Formula & Symmetry & Method & Calculated band gap [eV] \\
\hline
Sr2Be2AsP3 & Imm2 & DFT-HSE06 & 0.42 \\